distrontium cuprate [Immm, #71], +1.2% (001) biaxial strain
functional: r2SCAN
longest distance from O to its first shell of neighbours: 1.988 Å
strain normal to the (001) plane: -0.734 %